Computed values

[DFT (PBEsol)] ZnIn2SnO6 (R3), -2.4% uniaxial strain along [0001]: average volume per atom = 11.9 Å³ per atom
[HSE12s] HfSnPtSe₆ (#146): computed minimum direct energy gap = 1.834 eV
[DFT (PBEsol)] Sn₃GeO₈ (#115), (110) in-plane biaxial strain of +2%, no out-of-plane cell relaxation: lowest zone-center optical phonon frequency (negative if imaginary) = 47.56 cm⁻¹
[PET-OMAD-S (machine-learned potential)] CuCd2AlS4 (I-4), on the lattice of CuHg2AlS4: lowest zone-center optical phonon frequency (negative if imaginary) = 63.32 cm⁻¹
[WC] Al₂RuCu (#225), cell parameters taken from Ti₂RuCu: near-Fermi-level density of states (DOS, window half-width ≈ 0.2 eV) = 0.444 states/eV per atom, mean Fermi velocity ⟨v_F⟩ = 6.449 10⁵ m/s
[DFT (LDA)] Ag₂Al₂TeS₃ (#5): average volume per atom = 22.1 Å³ per atom
[DFT (r2SCAN)] In₂SnPb (#119): unit-cell parameter a = 5.012 Å, unit-cell edge length c = 8.934 Å, density = 8.221 g/cm3, average distance from each atom to its closest neighbor = 3.357 Å, shortest In–neighbor distance in the first coordination shell = 3.357 Å, d_max from In to its first coordination shell = 3.544 Å
[r2SCAN+D3(BJ)] Hf₂TiSe₄Te₂ (#156), sheared by +6.75% between the [11-20] and [0001] axes: near-Fermi-level density of states (DOS, window half-width ≈ 0.2 eV) = 0.213 states/eV per atom, strain energy per atom = 4.103 meV per atom, σ_shear = 0.726 GPa